First-principles data

Formula	Symmetry	System	Method	Density of states within about 0.2 eV of the Fermi level [states/eV per atom]
SrNi2Sb2	P4/nmm	(100) surface, 4.5 Å film	DFT-LDA	0.824